{"formula": "beta-Ti3Au", "sg": "Pm-3n", "case": "(210) surface", "xc": "r2SCAN", "work function [eV]": 3.87}
{"formula": "NaAg5(21-30) slab", "sg": "P6/mmm", "xc": "r2SCAN", "work function [eV]": 3.60}
{"formula": "HfTa4As4(210) slab", "sg": "I4/m", "xc": "r2SCAN", "work function [eV]": 4.09}
{"formula": "MgZnGa(001) slab", "sg": "C2/m", "xc": "r2SCAN", "work function [eV]": 4.13}
{"formula": "GdCuSb2(100) slab", "sg": "P4/nmm", "xc": "r2SCAN", "work function [eV]": 4.30}
{"formula": "Zr2V3Si4", "sg": "Pnma", "case": "(011) surface", "xc": "r2SCAN", "work function [eV]": 3.99}
{"formula": "FeSiB(151) slab", "sg": "Cmcm", "xc": "r2SCAN", "work function [eV]": 4.73}
{"formula": "Zr3Se(001) slab", "sg": "P42/n", "xc": "r2SCAN", "work function [eV]": 3.49}
{"formula": "V2WOs(210) slab", "sg": "Fm-3m", "xc": "r2SCAN", "work function [eV]": 4.27}
{"formula": "Co3Be5", "sg": "Cmmm", "case": "(310) surface, no spin", "xc": "r2SCAN", "work function [eV]": 4.46}
{"formula": "La4GeSe3(100) slab", "sg": "I4/mmm", "xc": "r2SCAN", "work function [eV]": 2.56}
{"formula": "MoRuP(012) slab", "sg": "Pnma", "xc": "r2SCAN", "work function [eV]": 4.34}